Calculated properties

Q: What does rev-vdW-DF2 give for Rh(acac)2(ads) + O(ads) → Rh(acac)(ads) + CH3C(O)2CHC(CH3)O(ads) on Rh(100) (acac: acetylacetonate) (remark: this method missed its lab check; the barrier may be too low, as DFT didn't follow the whole path; DFT didn't follow the whole path)?
A: The activation energy relative to the separately adsorbed reactants is 1.84 eV.

Q: What does RPBE//rev-vdW-DF2 give for the reaction MoO2F2* + Si* → MoO2F* + SiF* on Mo(110) precovered with 10.7 Si per nm² (1.12 nm² cell) (remark: the surface itself rearranges; an adsorbed state may be short-lived)?
A: The activation energy relative to the separately adsorbed reactants is 0.57 eV.

Q: What does r2SCAN+rVV10//rev-vdW-DF2 give for the reaction Ir(cod)(Cp)* + O* → Ir(cod)* + cyclo[CH(O)CHCHCHCH]* on Ir(211) precovered with 7.7 O per nm² (1.82 nm² cell, cod: 1,5-cyclooctadiene) (remark: the same calculation in rev-vdW-DF2 missed its lab check on clean surfaces' barriers; the path may rise further; the barrier may be too low, as DFT didn't follow the whole path; only an estimate, as no saddle converged)?
A: The activation energy relative to the separately adsorbed reactants is 1.54 eV.

Q: What does RPBE//rev-vdW-DF2 give for Ni(tmeda)Cl2* + Al(CH3)3* → Ni(tmeda)Cl* + Al(CH3)3Cl* on the Al-terminated Ni2Al3(10-11) surface (tmeda: tetramethylethylenediamine) (remark: only an estimate, as no saddle converged)?
A: The activation energy relative to the separately adsorbed reactants is 0.56 eV.